First-principles data

Ir$_4$Pb$_3$Ge (space group Pmm2) by PET-OMAD-S (machine-learned potential) (remark: doubtful: the cell and its end members may not have kept one structure) → mixing energy relative to IrGe and IrPb in the Pnma structure 52.75 meV atom⁻¹
In$_5$GaTe$_4$Se$_2$ (space group P3m1), neutral point defect V$_{\mathrm{Se}}$ (next to 6 In), 36-atom cell, from the pure elements by r2SCAN+SOC (remark: doubtful: it includes the strain energy of another functional's geometry) → formation energy 1.40 eV
ordered Hf$_{0.5}$Ti$_{0.5}$Nb$_2$Ga$_3$ (space group C2/m) by r2SCAN → ΔE$_f$ -0.37 eV/atom
TaPtSe$_5$ (space group Cmcm) by rev-vdW-DF2 → cell volume per atom 22.7 Å^3/atom
Cs$_2$PdS$_2$ (space group Immm), point defect P$_{\mathrm{S}}$, 1 in 14 by PBEsol → calculated energy gap between occupied and unoccupied states 0.138 eV
BaMgAsH (space group P3m1), (11$\bar{2}$0) surface, 9.0 Å film by PBEsol → surface energy σ 0.80 J m-2
FeSbSe (space group P2$_1$/c), (010) surface, 6.0 Å film by SevenNet-l3i5 (machine-learned potential) → surface energy σ 0.69 J m-2
Ra2LuSbO6 (space group Fm-3m) by PBEsol → elastic tensor component C$_{44}$ 85.01 GPa, Poisson's ratio ν$_H$ in the Hill approximation 0.242
Au4Al (space group I4/m), (101) surface, 11.6 Å film by r2SCAN+SOC (remark: doubtful: it includes the strain energy of another functional's geometry) → surface energy σ 1.12 J m-2
TaV$_2$ Laves phase (space group Fd$\bar{3}$m), point defect Ru$_{\mathrm{V}}$, 1 in 16 by PET-OMat-S (machine-learned potential) → substitution energy E$_{sub}$ -1.38 eV
MgYAu$_4$Zn$_2$ (space group R$\bar{3}$m), (11$\bar{2}$0) surface, 4.5 Å film by BEEF-vdW (remark: doubtful: it includes the strain energy of another functional's geometry) → surface energy σ 0.81 J m-2
TbNiBC (space group P4/nmm), point defect Ag$_{\mathrm{Ni}}$, 1 in 8 by PBEsol → electronic density of states near the Fermi level (within about 0.4 eV) 1.673 states/eV per atom, spin polarisation near the Fermi level -83.62 %, total spin magnetic moment of the cell 48.81 μB, maximum local spin moment 5.979 μB
C11b Cr2Al (space group I4/mmm), Ti substituting for Cr, 1 in 18 by HSE06 → substitution energy E$_{sub}$ -0.85 eV
Hf$_5$Mn$_4$Ru (space group P4/mmm) by r2SCAN → electronic density of states near the Fermi level (within about 0.2 eV) 1.128 states/eV per atom, spin polarisation near the Fermi level -50.54 %, maximum local spin moment 3.394 μB
Tl$_2$MnGeCl$_6$ (space group R$\bar{3}$), neutral point defect Cl$_{\mathrm{i}}$, 30-atom cell by r2SCAN (remark: not the ground state) → calculated widest DOS gap near the Fermi level E$_F$ 1.812 eV, calculated energy gap between occupied and unoccupied states 0.000 eV
V2Ru5Ir (space group Amm2), neutral Ir vacancy, 32-atom cell, from the pure elements by OFR2 (remark: doubtful: it includes the strain energy of another functional's geometry) → formation energy 3.02 eV
Ca$_2$AgZn$_2$P$_3$ (space group P6$_3$/mmc), neutral point defect P$_{\mathrm{Ag}}$, 48-atom cell, from the pure elements by r2SCAN+rVV10 (remark: doubtful: it includes the strain energy of another functional's geometry) → formation energy 1.07 eV
Sn (space group P4$_3$2$_1$2) by SCAN0 (remark: doubtful) → calculated band gap E$_g$ 1.00 eV; vs experimental value: Sn (α (gray tin), Fd-3m): band gap = 0.0 eV (zero-gap)
BaCuAs (space group I4$_1$md), point defect Sb$_{\mathrm{As}}$, 1 in 10 by PBEsol → calculated energy gap between occupied and unoccupied states 0.058 eV
AgNiO$_2$ (space group C2/m), (100) surface, 10.4 Å film by r2SCAN → magnetization M 0.25 μ_B/atom
Sc$_2$InN$_3$ (space group Pmmn), (010) surface, 9.1 Å film by r2SCAN → ionization potential 4.02 eV
IrPd2Sn4, (10-11) film, about 11 Å thick (on the ordered crystal's own axes) by LDA → E$_{vac}$ − E$_F$ 4.52 eV
Ruddlesden–Popper K$_2$NiF$_4$ by PBEsol (remark: not the ground state) → ΔE$_f$ -2.32 eV/atom
Hg$_2$ZnS$_3$ (space group Cmc2$_1$), (010) surface, 3.5 Å film by HSE06 → calculated band gap E$_g$ 2.31 eV